Calculated properties

Calculations on Ca2Au4ZnSi3 [P-4m2, No. 115] with r2SCAN yield a ΔHf of -0.5 eV per atom.
Calculations on KSmSeS [R3m, No. 160] with r2SCAN+rVV10 yield a ΔHf of -2.1 eV per atom.